First-principles data

At the DFT (r2SCAN) level, an O vacancy capturing one H in amorphous In-W-O (In:W = 5:1) (EF at the CBM, chemical potentials referenced to ½O2 and ½H2) (remark: a learned potential made the glass; not checked against measurements; single trapped electrons weren't searched, and may be lower in hybrids; some of its traps are shallow in r2SCAN, and may ionise in a larger cell) shows a formation energy standard deviation among defect sites, charge -1 of 0.50 eV.